DFT results

SnGeSeTe in R3m, (11-20) surface, 4.2 Å film by SevenNet-l3i5 (machine-learned potential) -> specific surface energy 0.16 J/m^2
MoAlSb(100) slab in I4mm, 3.4 Å film by SevenNet-0 (machine-learned potential) -> specific surface energy 1.08 J/m^2
CaAu4Ag2(101) slab in I4/mmm, 12.8 Å film by rev-vdW-DF2 -> E_vac − E_F 4.88 eV
YbRu2Ge2 in I4/mmm by HSEsol -> average DOS within approximately ±0.2 eV of the Fermi level 0.300 states/eV per atom
MgZrCo2(110) slab in Fm-3m, 4.3 Å film by DFT (PBEsol) -> E_vac − E_F 3.83 eV
AgSn2Bi(100) slab in P21/m, 7.9 Å film by WC (remark: doubtful: it includes the strain energy of another functional's geometry) -> specific surface energy 0.46 J/m^2
Ni4MnFe3 in I4/mmm by DFT-LDA (remark: doubtful: the cell and its end members may not have kept one structure) -> mixing energy relative to NiFe and NiMn in the P4/mmm structure -17.62 meV per atom
La2GeI2 in R-3m, sheet, 1 layer by r²SCAN+D3(BJ)-ATM (remark: doubtful) -> harmonic average of the effective mass of holes over crystal directions 0.436 mₑ